{"formula": "Ga3WTi4", "sg": "I4/mmm", "xc": "r2SCAN", "elastic shear modulus [GPa]": 52.0, "elastic modulus [GPa]": 140, "ν": 0.34, "mass per unit volume [g/cm3]": 7.79, "inverse volume compressibility [GPa]": 147, "universal anisotropy": 5.2}
{"formula": "Ca2BN2F", "sg": "Pnma", "xc": "r2SCAN", "elastic shear modulus [GPa]": 31.3, "elastic modulus [GPa]": 83.6, "ν": 0.33, "mass per unit volume [g/cm3]": 2.76, "inverse volume compressibility [GPa]": 84.2, "universal anisotropy": 1.2, "measured": "density = 2.745 g/cm³ (orthorhombic, from X-ray cell)"}
{"formula": "Fe7Ba2O18", "sg": "P-1", "xc": "r²SCAN+U", "elastic shear modulus [GPa]": 63.9, "elastic modulus [GPa]": 163, "ν": 0.28, "mass per unit volume [g/cm3]": 5.33, "inverse volume compressibility [GPa]": 121, "universal anisotropy": 0.40}
{"formula": "thortveitite-type Mg2As2O7", "xc": "r2SCAN", "elastic shear modulus [GPa]": 56.4, "elastic modulus [GPa]": 146, "ν": 0.29, "mass per unit volume [g/cm3]": 3.97, "inverse volume compressibility [GPa]": 114, "universal anisotropy": 0.39, "measured": "density = 3.982 g/cm³ (thortveitite type, directly measured density)"}
{"formula": "AuNb2C", "sg": "R3m", "xc": "r2SCAN", "elastic shear modulus [GPa]": 66.8, "elastic modulus [GPa]": 181, "ν": 0.35, "mass per unit volume [g/cm3]": 11, "inverse volume compressibility [GPa]": 200, "universal anisotropy": 0.18}
{"formula": "AuAg2Cu", "sg": "I4/mmm", "xc": "r2SCAN", "elastic shear modulus [GPa]": 32.1, "elastic modulus [GPa]": 88.7, "ν": 0.38, "mass per unit volume [g/cm3]": 12.4, "inverse volume compressibility [GPa]": 125, "universal anisotropy": 1.6}
{"formula": "C12H14AgN3O3S", "sg": "Pc", "xc": "r²SCAN+rVV10", "elastic shear modulus [GPa]": 9.1, "elastic modulus [GPa]": 23.8, "ν": 0.31, "mass per unit volume [g/cm3]": 2.02, "inverse volume compressibility [GPa]": 17.7, "universal anisotropy": 3.0}
{"formula": "TaV4Mn5", "sg": "P4/mmm", "xc": "r2SCAN", "elastic shear modulus [GPa]": 75.5, "elastic modulus [GPa]": 183, "ν": 0.21, "mass per unit volume [g/cm3]": 8.03, "inverse volume compressibility [GPa]": 105, "universal anisotropy": 0.35}
{"formula": "CuRhBa2", "sg": "P63/mmc", "xc": "r²SCAN+rVV10", "elastic shear modulus [GPa]": 6.2, "elastic modulus [GPa]": 17.0, "ν": 0.38, "mass per unit volume [g/cm3]": 5.30, "inverse volume compressibility [GPa]": 20.1, "universal anisotropy": 19}
{"formula": "Sn2ZnCa8", "sg": "C2/m", "xc": "r2SCAN", "elastic shear modulus [GPa]": 15.0, "elastic modulus [GPa]": 37.9, "ν": 0.26, "mass per unit volume [g/cm3]": 2.89, "inverse volume compressibility [GPa]": 24.8, "universal anisotropy": 2.1}
{"formula": "YSn2", "sg": "Cmcm", "xc": "r2SCAN", "elastic shear modulus [GPa]": 40.3, "elastic modulus [GPa]": 99.6, "ν": 0.23, "mass per unit volume [g/cm3]": 6.85, "inverse volume compressibility [GPa]": 60.7, "universal anisotropy": 0.53}
{"formula": "Co3NiO8", "sg": "R-3m", "xc": "r²SCAN+U+rVV10", "elastic shear modulus [GPa]": 46.9, "elastic modulus [GPa]": 118, "ν": 0.26, "mass per unit volume [g/cm3]": 5.10, "inverse volume compressibility [GPa]": 47.9, "universal anisotropy": 13}
{"formula": "CuIrY2C", "sg": "P4/mmm", "xc": "r2SCAN", "elastic shear modulus [GPa]": 64.1, "elastic modulus [GPa]": 164, "ν": 0.28, "mass per unit volume [g/cm3]": 7.89, "inverse volume compressibility [GPa]": 116, "universal anisotropy": 2.2}
{"formula": "AlAg4Ca", "sg": "Cmmm", "xc": "r2SCAN", "elastic shear modulus [GPa]": 30.3, "elastic modulus [GPa]": 80.5, "ν": 0.33, "mass per unit volume [g/cm3]": 6.88, "inverse volume compressibility [GPa]": 77.2, "universal anisotropy": 0.13}
{"formula": "Pd12Cr3V", "sg": "P4/mmm", "xc": "r2SCAN", "elastic shear modulus [GPa]": 63.2, "elastic modulus [GPa]": 169, "ν": 0.34, "mass per unit volume [g/cm3]": 10.5, "inverse volume compressibility [GPa]": 171, "universal anisotropy": 1.4}
{"formula": "ordered Mg0.5Zn0.5Ag", "sg": "Fm-3m", "xc": "r2SCAN", "elastic shear modulus [GPa]": 27.8, "elastic modulus [GPa]": 75.4, "ν": 0.36, "mass per unit volume [g/cm3]": 7.66, "inverse volume compressibility [GPa]": 88.3, "universal anisotropy": 6.0}